Computed values

* rocksaline MgWN2: HSE06 lowest optical phonon at the zone centre (negative if imaginary) 92.95 cm⁻¹